{"compound": "Ti on Ga's site with added H near the interface of amorphous Al2O3 on β-Ga2O3(-201)", "system": "2.3 Å into the β-Ga2O3 from interface 1", "method": "r²SCAN", "remark": "one site in one model; its depth differs with its charge; not checked against measurements", "(+2/+1) charge transition level above the VBM of β-Ga2O3 [eV]": 2.85}
{"compound": "C on O's site with added H near the interface of amorphous SiO2 on β-Ga2O3(-201)", "system": "3.2 Å from interface 1 on the β-Ga2O3 side", "method": "r²SCAN", "remark": "one site in one model; a metastable level in HSE06; the same calculation in HSE06 missed its lab check", "(+2/+1) charge transition level above the VBM of β-Ga2O3 [eV]": 1.16, "(+1/0) charge transition level above the VBM of β-Ga2O3 [eV]": 1.69}